Computed values

Sr4SiGe3F4 (Pm) / AM05 (remark: doubtful: it includes the strain energy of another functional's geometry) / energy of mixing from SrGeF and SrSiF in the R-3m structure 2.915 meV/atom